Calculations on LaRuZn (10-10) (P-62m, no. 189) (d_slab = 6.0 Å) with DFT-PBEsol yield a density of states within about 0.2 eV of the Fermi level of 0.536 states/eV per atom.